Computed values

We ran HSE06 on the (010) surface of Mn2SbVO6 (space group P21/c) (5.4 Å thick film) (remark: not the ground state) and found that its electron affinity χ is 3.7 eV.